Simulation summary

Compound	System	Theory	Remark	Electronic energy of the third transition state (Si–O bond breaking) with respect to the separated reactants [kJ/mol]
cleavage of the Si–O bond in Si(OH)3-OH by aqueous H2PO4⁻	3 further explicit waters, etchant at 1 mol/L, associative path	ωB97M-V/SMD//B3LYP-D4	this method missed its lab check	-14.2